When the complex formed by interstitial carbon and the oxygen interstitial in 4H-SiC (4H polytype, charge +1, Cs symmetry, atom: the defect's C, with 2 C and 1 Si as neighbours) is calculated with r²SCAN, the single-atom (Einstein) wavenumber (stiffest axis, with all other atoms held) is 1248 cm-1, the single-atom (Einstein) wavenumber (middle axis, with all other atoms held) is 898 cm-1 and the single-atom (Einstein) wavenumber (softest axis, with all other atoms held) is 317 cm-1.
When the complex formed by tin at a substitutional site and the fluorine interstitial in Si (charge -1, C3v symmetry, atom: the defect's F, with 1 Si as neighbours) is calculated with r²SCAN, the single-atom (Einstein) wavenumber (stiffest axis, with all other atoms held) is 333 cm-1, the single-atom (Einstein) wavenumber (middle axis, with all other atoms held) is 249 cm-1, the single-atom (Einstein) wavenumber (softest axis, with all other atoms held) is 247 cm-1 and the single-atom (Einstein) wavenumber (stiffest axis, with all other atoms held, 64-site cell, one k-point) is 345 cm-1.